DFT results

According to r2SCAN, averaged at 300 K, over all directions, monoclinic BaSeO3 (P2_1/m, monoclinic) has a mean hole mass of 2.24 mₑ.